r2SCAN run on a-InGaZnO₄, O atom (bonded to 2 In, 1 Ga and 1 Zn; 3.36 Å from the defect) at interstitial H (charge -1; as a hydroxyl; nearest metals Zn at 2.3 Å, Ga at 2.5 Å, Zn at 2.8 Å, Ga at 2.9 Å and Ga at 3.2 Å) (remark: such values missed their lab check; a learned potential made the glass; it may ionize in a larger cell; metals trap two of the electrons, and in HSE06 such forms are almost never as stable as charge +1; includes a lasting rearrangement of the glass) finished: C_Q(¹⁷O) = 1.01 MHz, quadrupole asymmetry parameter η = 0.60